Simulation summary

According to HSE06+D3(BJ), Bi8Se5Cl [R-3m] (far pair) has a calculated E_gap (HOMO-LUMO) of 0.000 eV.